Simulation summary

Crystal	Symmetry	System	Method	Total magnetic moment per atom [μB/atom]
Al6Cu2NiMn3	P2/m, No. 10	under 1.5 GPa pressure	PBEsol	0.52
MnAl	Pm-3m	+4.5% shear strain between [110] and [001]	LDA	0.89
FeTiSb	F-43m, No. 216	-	PBEsol	0.32
ReMnCa3Se7	I4mm, No. 107	-	PBEsol	0.34